{"compound": "Te diffusion along the Σ9 (221)[1-10] symmetric tilt grain boundary in fcc Ag", "method": "PBEsol", "remark": "the same calculation in r2SCAN missed its lab check", "migration barrier of the pair of substitutional Te and a vacancy on Ag sites (along [1-10]) [eV]": 0.53, "migration barrier of the pair of substitutional Te and a vacancy on Ag sites (along [11-4]) [eV]": 0.59}